DFT results

Task: estimate the LAK result for ordered In₀.₂₅Ga₀.₃₇₅Al₀.₃₇₅N in Pm (ordered, space group Pm, 53% unlike pairs) (remark: doubtful: it includes the strain energy of another functional's geometry).
Answer: E_rel (reference: Pm ordering, 60% unlike pairs) -0.187 meV per atom